Calculated properties

Ba2SrCa (F-43m, No. 216), cadmium incorporated on the calcium sublattice, 1/8 substitution; r2SCAN+SOC; density of states within about 0.4 eV of the Fermi energy: 1.375 states/eV per atom
CdHgAsBr (Pmma, No. 51); HSE06+D3; theoretical E_gap: 1.86 eV
ScAg2In4 (P4/mmm, No. 123), cadmium incorporated on the indium sublattice, 1/16 substitution; r2SCAN-L; density of states within about 0.4 eV of the Fermi energy: 0.385 states/eV per atom
InGa2AlN2P2 (Pm, No. 6); DFT-PBEsol; ΔH_mix relative to Ga3AlN2P2 (R3m) and In3AlN2P2 (R3m): -34.71 meV per atom
Ga2AlP3 (Cm, No. 8), neutral gallium-site vacancy (site 4 of 4), 36-atom host supercell; SOGGA (remark: doubtful: the moment doesn't fit the electron count, so bands are partly filled on this k-mesh); total spin magnetic moment of the cell: 1.332 μ_B; highest spin magnetic moment among all atomic sites: 0.196 μ_B
Sc6O4N (C2); DFT-PBEsol; aggregate compressional wave velocity V_P: 8.357 km/s; transverse acoustic velocity v_T in polycrystalline form: 4.893 km/s; Debye temperature Θ_D from the average sound velocity: 707.2 K
In4NAs3 (Amm2, No. 38), neutral antisite indium on the arsenic sublattice (site 1 of 2), 32-atom host supercell; r2SCAN+D4; density of states within about 0.4 eV of the Fermi energy: 0.165 states/eV per atom
MgInAlO4 (Cm, No. 8), neutral native oxygen interstitial, 28-atom host supercell; DFT (r2SCAN); maximum displacement of a host atom from its unrelaxed position: 0.960 angstrom
ScAuIn (P-62m, No. 189), neutral scandium-site vacancy, 27-atom host supercell; HSE12; density of states within about 0.4 eV of the Fermi energy: 0.307 states/eV per atom
Sr2Ag (C2/m, No. 12); PET-OMat-S (machine-learned potential); formation energy from the elements: -0.22 eV/atom
Tl2Pb2Se3 (C2/m, No. 12); DFT-PBEsol; CBM effective mass: 0.17 m0
VNbO4 (Pmma); PET-OMat-S (machine-learned potential) (remark: without LO-TO splitting); highest-frequency Γ mode without LO–TO splitting: 891 cm⁻¹
CsKMgPb (Ama2), Na substituting for K, 1 in 8; DFT-PBEsol; energy of substitution: 0.25 eV
Sc2Zr2N3, (001) thin film, ~11 Å thick, indexed on the ordered crystal's axes, outermost Zr replaced by Hf; hybrid DFT (HSE06); density of states within about 0.2 eV of the Fermi energy: 0.380 states/eV per atom
Pd5Cu4 (I4/mmm, No. 139), (101) surface, 13.4 Å thick film; SOGGA; theoretical E_gap: 0.00 eV
PdNi4Cu3 (P2/c, No. 13); DFT-PBEsol; density of states within about 0.4 eV of the Fermi energy: 1.230 states/eV per atom; spin polarization near the Fermi level: -42.90 %; highest spin magnetic moment among all atomic sites: 0.477 μ_B
CoPtAl2 (P21); hybrid DFT (HSE06); formation energy from the elements: -0.89 eV/atom
ScCoGa3 (Pm-3m, No. 221), neutral cobalt-site vacancy, 30-atom cell, chemical potentials of the pure elements; DFT (r2SCAN); formation energy E_f: 1.41 eV
LaY2Ni4Zn2 (C2/m, No. 12), (010) surface, 6.2 Å thick film; hybrid DFT (HSE06) (remark: doubtful: it includes the strain energy of another functional's geometry); E_surf: 1.34 J m-2
Bi3Sb5O14 (P1, No. 1); DFT-PBEsol; CBM effective mass: 1.35 m0
SrPtAu11 (P-1), neutral Au vacancy (site 7 of 7), 26-atom cell, from the pure elements; DFT (r2SCAN); formation energy E_f: 0.38 eV
CaTiIrGa (F-43m); DFT-PBEsol; aggregate compressional wave velocity V_P: 4.766 km/s; transverse acoustic velocity v_T in polycrystalline form: 2.403 km/s; Debye temperature Θ_D from the average sound velocity: 316.8 K
Sc2HfNiCu2Al3 (Amm2, No. 38), (010) surface, 17.9 Å thick film; hybrid DFT (HSE06); electron work function: 3.61 eV
Ag2CdSiS4 (I-42m, No. 121), (100) surface, 8.3 Å thick film; hybrid DFT (HSE06); ionisation energy: 6.38 eV